{"formula": "LaIrSi3", "sg": "I4mm", "xc": "GGA-PBE", "density of states within about 0.2 eV of the Fermi level [states/eV per atom]": 0.331}